Calculated properties

Task: estimate the HSE result for cubic NiAlP (space group F-43m).
Answer: bulk modulus K 154 GPa

Task: estimate the PET-OMAD-S (machine-learned potential) result for hexagonal ScTi7 (space group P-6m2).
Answer: bulk modulus K 98 GPa

Task: estimate the MACE-MPA-0 (machine-learned potential) result for rhombohedral BaLa2SnO6 (space group R3).
Answer: bulk modulus K 96 GPa

Q: What does MACE-MPA-0 (machine-learned potential) give for orthorhombic HfSn3Zr4O2 (space group Fmmm)?
A: The bulk modulus K is 94 GPa.

Q: What does HSE give for tetragonal Ag2AuIn (space group P4/mmm)?
A: The bulk modulus K is 94 GPa.

Task: estimate the HSE result for tetragonal Pt2CuZn (space group P4/mmm).
Answer: bulk modulus K 191 GPa

Q: What does GGA-PBEsol give for NiMo3Se8 (space group R-3)?
A: The bulk modulus K is 113 GPa.

Q: What does rVV10 give for Zr2Te4SeS (space group Pm)?
A: The bulk modulus K is 38 GPa.